First-principles data

At the r2SCAN meta-GGA level, Ag2Cu3O6 (space group P-1) shows a B<sub>0</sub> of 62 GPa. At the r2SCAN meta-GGA level, Ti3Ta4W3B8C4N2 (space group P-6m2) shows a B<sub>0</sub> of 319 GPa. At the r2SCAN meta-GGA level, VCoB<sub>4</sub> (space group R3m) shows a B<sub>0</sub> of 278 GPa. According to r2SCAN meta-GGA, Zr<sub>3</sub>Cd<sub>2</sub>B<sub>4</sub> (space group P-3m1) has a B<sub>0</sub> of 135 GPa. At the DFT-LDA level, Ca3Fe4Sn13 (space group Pm-3n) shows a B<sub>0</sub> of 83 GPa. At the r²SCAN+rVV10 level, Cd<sub>4</sub>AsPI<sub>2</sub> (space group I-42m) shows a B<sub>0</sub> of 38 GPa. At the r2SCAN meta-GGA level, L12 PdAu3 (space group Pm-3m) shows a B<sub>0</sub> of 161 GPa. At the r2SCAN meta-GGA level, Mn<sub>3</sub>Sc<sub>4</sub>In<sub>6</sub>Al<sub>11</sub>O<sub>36</sub> (space group P321) shows a B<sub>0</sub> of 205 GPa.